Simulation summary

r²SCAN run on Sr3ScTi2O9 (space group P-3m1) finished: absorption of a small sphere in water (400 to 700 nm) = 0.24 μm²/μm³, absorption of a small sphere in water (700 to 1350 nm) = 1.9 μm²/μm³
r²SCAN+rVV10 run on ScI2 (space group P63mc) finished: magnetisation = 0.056 T, spin polarisation at Fermi level = 27 %